First-principles data

[DFT-r2SCAN] ordered Hg0.8Cd0.2S (No. 5): calculated bandgap energy = 1.28 eV
[r2SCAN+U] BiCrO3 (R3c): E_form = -1.85 eV per atom
[DFT-PBE] LuAuS2 (R-3m): atomic volume = 25.7 Å³ per atom
[r2SCAN+rVV10] Cs2KBiF6 (I4/m): E_form = -2.90 eV per atom
[DFT-r2SCAN] Sr2MnZrO6 (Fm-3m): atomic volume = 12.4 Å³ per atom
[PBE0] LiYF4 (I41/a): E_form = -3.95 eV per atom
[DFT-r2SCAN] CrSr3N3 (No. 176): magnetic moment = 0.00 μ_B/atom
[DFT-r2SCAN] Na4V2(PO4)3 (R-3c): E_form = -2.48 eV per atom
[DFT-PBE] Al2ZnCo (No. 136): crystal density = 4.85 g/cm³, formation energy ΔEcp relative to the most competing phases = 34 meV per atom, atomisation energy per atom = 3.58 eV per atom, electronic DOS g(EF) = 0.22 per eV per atom
[DFT-r2SCAN] defect chalcopyrite Ga2ZnSe4 (No. 82): high-frequency dielectric constant ε∞ (r2SCAN) = 6.75
[r2SCAN+rVV10] RaRb4As2 (No. 62): E_form = -0.62 eV per atom
[r2SCAN+U] Co3Be5O8 (No. 5): atomic volume = 8.5 Å³ per atom
[r2SCAN+rVV10] HoRbF4 (No. 191): shear modulus = 22 GPa, elastic modulus = 57 GPa
[r2SCAN+rVV10] RbPaSe3 (I4/mcm): calculated bandgap energy = 1.14 eV
[DFT-r2SCAN] Bi2PbCs2 (No. 72): crystal density = 5.67 g/cm³, formation energy ΔEcp relative to the most competing phases = 86 meV per atom, atomisation energy per atom = 2.13 eV per atom
[r2SCAN+rVV10] Rb2Ni4O11C (No. 156): atomic volume = 15.0 Å³ per atom
[G0W0 with the Bethe-Salpeter equation (from r2SCAN)] ScSO4Br (No. 62): calculated optical band gap (G0W0-BSE) = 5.25 eV, lowest direct exciton energy (G0W0+BSE) = 5.26 eV, calculated binding energy of the exciton associated with the optical gap = 1.38 eV
[DFT-r2SCAN] LiBaMg (P4122): magnetic moment = 0.00 μ_B/atom
[DFT-r2SCAN] CeFe3Pd12 (R-3m): largest local moment = 3.66 Bohr magnetons, spontaneous magnetization = 0.63 T, absolute spin polarisation at the Fermi level = 30 %, lowest energy among non-FM spin configurations, referenced to FM = 24 meV per magnetic atom
[DFT-HSE06] CaGeO3 (No. 148): calculated bandgap energy = 5.82 eV
[DFT-r2SCAN] Fe3Ti3Ge2Si (No. 189): E_form = -0.57 eV per atom
[DFT-r2SCAN] K4Cu3F8 (I4/mmm): atomic volume = 16.7 Å³ per atom
[r2SCAN with spin-orbit coupling] LaK3Sb2 (No. 72): VB-edge spin splitting Δv from r2SCAN = 0.000 meV, valence-band-edge Rashba constant calculated with r²SCAN = 0.00 eV Å, r²SCAN spin-splitting energy ΔE at the CBM = 0.000 meV, CBM Rashba splitting parameter calculated with r²SCAN = 0.00 eV Å, valley splitting at the valence band maximum (r2SCAN) = 0.000 meV
[DFT-PBE] hexagonal Pd2Ge (No. 189): crystal density = 10.26 g/cm³, formation energy ΔEcp relative to the most competing phases = -71 meV per atom, atomisation energy per atom = 4.25 eV per atom, electronic DOS g(EF) = 0.23 per eV per atom; vs expt.: density = 10.69 g/cm³ (Fe2P type, X-ray density)
[DFT-r2SCAN] NiAuC3N3 (No. 12): crystal density = 4.54 g/cm³, formation energy ΔEcp relative to the most competing phases = 450 meV per atom, atomisation energy per atom = 5.22 eV per atom
[r2SCAN+rVV10] LuTeCl (No. 156): crystal density = 6.13 g/cm³, formation energy ΔEcp relative to the most competing phases = 129 meV per atom, atomisation energy per atom = 4.70 eV per atom
[DFT-r2SCAN] Ga2Co6Se6S3 (No. 22): crystal density = 4.95 g/cm³, atomisation energy per atom = 3.90 eV per atom
[DFT-PBE] BeFeO4 (I-4): largest local moment = 1.17 Bohr magnetons, spontaneous magnetization = 0.00 T, lowest energy among non-FM spin configurations, referenced to FM = -14 meV per magnetic atom
[r2SCAN+U+rVV10] Tl4Fe3Cl12 (I4/mmm): atomic volume = 24.8 Å³ per atom
[DFT-PBE] Mn2BaGe2 (No. 139): atomic volume = 21.6 Å³ per atom
[DFT-r2SCAN] IrRhGdSi2 (No. 129): E_form = -1.16 eV per atom
[r2SCANh] AuFrO2 (No. 63): magnetic moment = 0.00 μ_B/atom